According to DFT (LDA), GaBiAs2 (R3m, rhombohedral) has a N(E) within ~0.2 eV of EF of 0.281 states/eV per atom and an average Fermi velocity of 5.095 10⁵ m/s.

At the DFT-PBEsol level, SnCo7 (Fm-3m, cubic) (+1.6% uniaxial strain along [110]) shows a N(E) within ~0.2 eV of EF of 1.325 states/eV per atom, an electron spin polarization in an energy window around EF of -67.86 %, a highest spin magnetic moment among all atomic sites of 1.684 Bohr magnetons, a magnetocrystalline anisotropy per atom (positive favours an easy axis over an easy plane) of -0.004 meV/atom, a magnetocrystalline anisotropy energy density (positive for an easy axis) of -0.052 MJ/m³ and an orbital moment of the most magnetic element of 0.073 Bohr magnetons.

According to DFT-PBEsol, Al5AgCu4 (P4/mmm, tetragonal) (-2.4% uniaxial strain along [110]) has a N(E) within ~0.2 eV of EF of 0.331 states/eV per atom.

According to MS1, Sn2SiPTe2 (P-4m2, tetragonal) has a N(E) within ~0.2 eV of EF of 0.508 states/eV per atom.

According to DFT-r2SCAN, Ga2PtSrGe (I4mm, tetragonal) (at 10 GPa) has a N(E) within ~0.2 eV of EF of 0.336 states/eV per atom.

According to TASK, NiRuZrHf (P4mm, tetragonal) has a N(E) within ~0.2 eV of EF of 0.640 states/eV per atom and an average Fermi velocity of 4.284 10⁵ m/s.

At the DFT-r2SCAN level, MnFe3 (P-6m2) shows a N(E) within ~0.2 eV of EF of 1.164 states/eV per atom and an average Fermi velocity of 3.250 10⁵ m/s.

At the vdW-DF3-opt2 level, AuAgRhY3Mg3 (P-6, hexagonal) shows a N(E) within ~0.2 eV of EF of 0.848 states/eV per atom.

At the DFT-PBEsol level, IrFe2 (C2/m, monoclinic) shows a N(E) within ~0.2 eV of EF of 1.098 states/eV per atom, an electron spin polarization in an energy window around EF of -1.88 % and a highest spin magnetic moment among all atomic sites of 2.448 Bohr magnetons.

According to DFT (LDA), In4P (P-3m1) has a N(E) within ~0.2 eV of EF of 0.288 states/eV per atom.

At the DFT-PBEsol level, Sc4ZnC2Pb (P-6m2) shows a N(E) within ~0.2 eV of EF of 0.760 states/eV per atom, a modulus of rigidity (Hill average) of 41.78 GPa, an E_VRH of 107.9 GPa, a C11 of 180.0 GPa, a C12 of 58.35 GPa and a C13 of 46.64 GPa.

According to MS-PBEl, Sn2Si2CGe3 (Cmm2, orthorhombic) (+4.5% shear strain between [001] and [010]) has a N(E) within ~0.2 eV of EF of 0.148 states/eV per atom.

According to optB88-vdW, InZnGeAs3 (Cm, monoclinic) (-3% biaxial strain in the (001) plane) has a N(E) within ~0.2 eV of EF of 0.025 states/eV per atom.

At the TM level, InGa3PBi3 (Pmm2, orthorhombic) shows a N(E) within ~0.2 eV of EF of 0.118 states/eV per atom.

At the DFT-PBEsol level, BiAgSr2 (P4/mmm, tetragonal) (started as P4/mmm (form 2)) shows a N(E) within ~0.2 eV of EF of 0.332 states/eV per atom, an average Fermi velocity of 5.362 10⁵ m/s and an energy relative to the P4/mmm (form 1) phase of -46.38 meV/atom.

At the AM05 level, MnCo4Al5 (P4/mmm) (on the lattice of MnCo4Ga5) shows a N(E) within ~0.2 eV of EF of 0.428 states/eV per atom, an electron spin polarization in an energy window around EF of 3.24 % and a highest spin magnetic moment among all atomic sites of 2.212 Bohr magnetons.

At the rMS-RPBEl level, CoV2 (I4/mcm, tetragonal) shows a N(E) within ~0.2 eV of EF of 1.123 states/eV per atom.

According to SCAN, PbGeSi (P-3m1, trigonal) (+2.4% biaxial strain in the (0001) plane, other dimensions held) has a N(E) within ~0.2 eV of EF of 0.490 states/eV per atom.

According to optPBE-vdW, Ru2TaMg (P4/mmm, tetragonal) has a N(E) within ~0.2 eV of EF of 0.559 states/eV per atom and an average Fermi velocity of 4.673 10⁵ m/s.

At the DFT-r2SCAN level, Hg2Mg2Sr (I4/mmm, tetragonal) (+1.6% biaxial strain in the (100) plane) (remark: doubtful: the k-mesh, or the interpolation on it, may be too coarse) shows a N(E) within ~0.2 eV of EF of 0.534 states/eV per atom, a strain energy Es of 1.131 meV/atom and an avg. in-plane stress (+ = tension) of 0.312 GPa.

According to DFT-r2SCAN, Sn6CSe2 (C2/m, monoclinic) has a N(E) within ~0.2 eV of EF of 0.325 states/eV per atom.

At the WC level, CdFe6Si (R-3m, rhombohedral) (no spin) shows a N(E) within ~0.2 eV of EF of 1.932 states/eV per atom.

According to DFT-PBEsol, Fe3CrS6 (R-3, rhombohedral) has a N(E) within ~0.2 eV of EF of 0.839 states/eV per atom, an electron spin polarization in an energy window around EF of 20.16 % and a highest spin magnetic moment among all atomic sites of 1.519 Bohr magnetons.

At the SCAN level, InFeMn6O2 (Fm-3m, cubic) shows a N(E) within ~0.2 eV of EF of 0.537 states/eV per atom, an electron spin polarization in an energy window around EF of -40.72 % and a highest spin magnetic moment among all atomic sites of 3.698 Bohr magnetons.

According to DFT (LDA), GaLi3 (Fm-3m, cubic) has a N(E) within ~0.2 eV of EF of 0.397 states/eV per atom and an average Fermi velocity of 8.081 10⁵ m/s.

At the DFT-r2SCAN level, ZnRh5Co4 (P4/mmm, tetragonal) shows a N(E) within ~0.2 eV of EF of 0.774 states/eV per atom, an electron spin polarization in an energy window around EF of -40.20 % and a highest spin magnetic moment among all atomic sites of 2.133 Bohr magnetons.

According to DFT-HSE06, InAg2Ni3 (C2, monoclinic) (at 5 GPa) has a N(E) within ~0.2 eV of EF of 0.380 states/eV per atom.

At the WC level, Cd2Ti6P (P-62m, hexagonal) shows a N(E) within ~0.2 eV of EF of 1.452 states/eV per atom.

At the optB88-vdW level, CoNiO3 (R-3) shows a N(E) within ~0.2 eV of EF of 0.424 states/eV per atom, an electron spin polarization in an energy window around EF of 90.48 % and a highest spin magnetic moment among all atomic sites of 0.799 Bohr magnetons.

At the DFT-PBEsol level, LaPt2Pb2 (P4/nmm) shows a N(E) within ~0.2 eV of EF of 0.588 states/eV per atom.

According to rSCAN, Ca2PbNP (P4/mmm, tetragonal) has a N(E) within ~0.2 eV of EF of 0.225 states/eV per atom.

At the DFT (LDA) level, AgPd2La2 (Cmmm, orthorhombic) (-3% biaxial strain in the (001) plane) shows a N(E) within ~0.2 eV of EF of 0.708 states/eV per atom.